compound	system	method	remark	result
elementary step CH3N(CH)CH2* + * → CH3N(C)CH2* + H* on Mo(110)	-	rev-vdW-DF2	this method missed its lab check	activation barrier from the adsorbed reactant 0.53 eV
elementary step CHCHC(O)CHCC* + * → CCHC(O)CHCC* + H* on Rh(211)	-	r2SCAN+rVV10//rev-vdW-DF2	the same calculation in rev-vdW-DF2 missed its lab check; the slab's lower magnetic state isn't used	activation barrier from the adsorbed reactant 0.52 eV
the reaction Ru(Me-amd)2(CO)* → Ru(Me-amd)(CO)* + Me-amd* on Ru(10-15)	Me-amd: N,N'-dimethylacetamidinate	r2SCAN+rVV10//rev-vdW-DF2	the same calculation in rev-vdW-DF2 missed its lab check; the barrier may be too low, as DFT didn't follow the whole path	activation barrier from the adsorbed reactant 0.02 eV
the reaction Mo(HF)(NH)F2* → Mo(NH)F2* + HF* on Mo/N-terminated β-Mo2N(001)	-	optB88-vdW//rev-vdW-DF2	the same calculation in rev-vdW-DF2 missed its lab check	activation barrier from the adsorbed reactant 0.37 eV
Mo–Cl bond cleavage (MoCl* → Mo* + Cl*) on the O-covered (12.1 atoms/nm²) Si termination of tetragonal MoSi2(112)	supercell area of 1.24 nm²	r2SCAN+rVV10//rev-vdW-DF2	the same calculation in rev-vdW-DF2 missed its lab check on clean surfaces' barriers; the surface itself rearranges; the layer rearranges into a higher form than its reference, and a lower one may exist; an adsorbed atom has sunk below the surface; the layer has a lower arrangement that the search missed; the saddle has no imaginary mode on a rigid slab; may include a further rebuilding of the surface	activation barrier from the adsorbed reactant 0.11 eV
dissociation of adsorbed SiBrN(CH3)2 into SiN(CH3)2* and Br* on Si-terminated TaSi2(10-12)	-	r2SCAN+rVV10//rev-vdW-DF2	the same calculation in rev-vdW-DF2 missed its lab check	activation barrier from the adsorbed reactant 0.73 eV
scission of HN(CH3)2* into N(CH3)2* and H* on Si-terminated MnP-type RhSi(011) (cell axes ordered b < a < c)	-	r2SCAN+rVV10//rev-vdW-DF2	the same calculation in rev-vdW-DF2 missed its lab check	activation barrier from the adsorbed reactant 0.92 eV; energy of the transition state relative to the gas-phase reactant -0.87 eV
elementary step CH3O* + * → CH3* + O* on Ir(111)	-	optB88-vdW//rev-vdW-DF2	the same calculation in rev-vdW-DF2 missed its lab check	activation barrier from the adsorbed reactant 1.37 eV
scission of surface-bound Al(C2H5)3Cl into surface-bound Al(C2H5)2Cl and C2H5 on the Al/Ni termination of NiAl(110)	-	optB88-vdW//rev-vdW-DF2	the same calculation in rev-vdW-DF2 missed its lab check	activation barrier from the adsorbed reactant 0.49 eV
reaction SiCl2OC(CH3)(CHC(CH3)(O))* → acac* + SiCl2* on Ni/Si-terminated NiSi(010) (axes b < a < c)	acac: acetylacetonate	r2SCAN+rVV10//rev-vdW-DF2	the same calculation in rev-vdW-DF2 missed its lab check; the barrier may be too low, as DFT didn't follow the whole path	activation barrier from the adsorbed reactant 0.37 eV
the reaction CH2C* → CHC* + H* on Ni(111)	-	optB88-vdW//rev-vdW-DF2	the same calculation in rev-vdW-DF2 missed its lab check	activation barrier from the adsorbed reactant 0.96 eV
SiClI2(ads) → SiI2(ads) + Cl(ads) on Ni-terminated δ-Ni2Si(100) (axes b < a < c)	-	optB88-vdW//rev-vdW-DF2	the same calculation in rev-vdW-DF2 missed its lab check; a bond is so stretched that an adsorbate may be little more than its pieces; the barrier may be far too high, as the path may not begin at the reactant's lowest pose	activation barrier from the adsorbed reactant 0.63 eV